DFT results

Formula; Space group; Case; Functional; Remark; Theoretical band gap [eV]
francium bismuth antimonide (Fr9BiSb2); Immm; -; PBEsol; -; 0.00
silver permanganate; P21/c; (010)-oriented surface, 4.2 Å thick; HSE12s; -; 2.26
AsSeBr; P21/m; -; LDA; -; 0.97
S1 Se2 Te1 Zn4; Amm2; -; GW (G₀W₀@PBEsol); -; 1.45
strontium magnesium zinc germanide (SrMgZnGe2); F222; -; HSE06; -; 0.00
lutetium manganese germanide (LuMn2Ge2); I4/mmm; (100)-oriented surface, 5.8 Å thick; r²SCAN; -; 0.00
zirconium gallium selenide (ZrGaSe); P4/nmm; (100)-oriented surface, 3.7 Å thick; HISS; -; 0.00
MnS6F2; C2/m; -; HSE06+D3; not the ground state; 2.53